Simulation summary

Formula, Symmetry, Theory, Remark, Sc₂Se₂Te–Al₂Se₂Te mixing energy (Immm endmembers as reference) [meV/atom]
ScAlSe₂Te, Imm2, rVV10, doubtful: it includes the strain energy of another functional's geometry, 32.63